α-quartz SiO<sub>2</sub> (space group #154), complex of substitutional arsenic on the silicon site and an oxygen vacancy (As<sub>Si</sub>–V<sub>O</sub>), net spin 0 μB at charge +1 and 1 μB at charge 0, in a metastable form at charge +1 by r2SCAN -> offset ΔQ of the potential energy curve minima for charge states +1 and 0 6.25 amu^½ Å, largest shift in atomic position between the relaxed +1 and 0 charge states 0.54 angstrom
m-HfO<sub>2</sub>, substitutional gold on the hafnium site (Au<sub>Hf</sub>), net spin 1 μB at charge -4 and 0 μB at charge -5 by HISS (remark: it has rearranged away from the named sites; one charge is never the lowest (negative U); an unsure charge correction) -> offset ΔQ of the potential energy curve minima for charge states -4 and -5 5.14 amu^½ Å, largest shift in atomic position between the relaxed -4 and -5 charge states 0.31 angstrom
4H-SiC, complex of substitutional phosphorus on the carbon site and a silicon vacancy (P<sub>C</sub>–V<sub>Si</sub>), on the hexagonal site of Si and the quasi-cubic site of C, net spin 1 μB at charge 0 and 0 μB at charge -1 by DD-r²SCAN (remark: the same atoms are lower as another defect; the spin is unsure; it has rearranged away from the named sites) -> offset ΔQ of the potential energy curve minima for charge states 0 and -1 6.83 amu^½ Å, largest shift in atomic position between the relaxed 0 and -1 charge states 0.99 angstrom
β-Si<sub>3</sub>N<sub>4</sub>, substitutional phosphorus on the silicon site (P<sub>Si</sub>), net spin 1 μB at charge 0 and 0 μB at charge -1, in a metastable form at charge 0 by DD-r²SCAN (remark: one charge is never the lowest (negative U); it has rearranged away from the named sites) -> offset ΔQ of the potential energy curve minima for charge states 0 and -1 8.24 amu^½ Å, largest shift in atomic position between the relaxed 0 and -1 charge states 1.37 angstrom
diamond cubic Si (space group #227), complex of a silicon vacancy and the oxygen interstitial (V<sub>Si</sub>–O<sub>i</sub>), net spin 0 μB at charge 0 and 1 μB at charge -1 by HISS -> offset ΔQ of the potential energy curve minima for charge states 0 and -1 2.47 amu^½ Å, largest shift in atomic position between the relaxed 0 and -1 charge states 0.22 angstrom
α-Al<sub>2</sub>O<sub>3</sub>, substitutional bromine on the oxygen site (Br<sub>O</sub>), net spin 1 μB at charge +2 and 0 μB at charge +1, in a metastable form at charge +2 by DD-r²SCAN (remark: one charge is never the lowest (negative U)) -> offset ΔQ of the potential energy curve minima for charge states +2 and +1 6.12 amu^½ Å, largest shift in atomic position between the relaxed +2 and +1 charge states 0.76 angstrom
InGaZnO<sub>4</sub> (space group #10), substitutional nitrogen on the oxygen site (N<sub>O</sub>), with its cations ordered, on the O site with 2 Ga + 2 Zn neighbours at a mean 2.03 Å, net spin 1 μB at charge 0 and 0 μB at charge -1 by HISS -> offset ΔQ of the potential energy curve minima for charge states 0 and -1 3.74 amu^½ Å, largest shift in atomic position between the relaxed 0 and -1 charge states 0.25 angstrom